{"compound": "low-density amorphous structure of InGaZnO4 at 5.53 grams per cubic centimetre", "system": "O atom (bonded to 4 In; 3.82 Å from the defect) at interstitial H (charge -1; as a hydroxyl; nearest metals Zn at 2.4 Å, Ga at 2.5 Å, In at 2.5 Å, In at 2.8 Å and Ga at 3.2 Å)", "method": "HSE06 on r²SCAN geometries", "remark": "such values missed their lab check; a learned potential made the glass; metals trap two of the electrons, and in HSE06 such forms are almost never as stable as charge +1; includes a lasting rearrangement of the glass", "quadrupole coupling C_Q of ¹⁷O [MHz]": -3.76}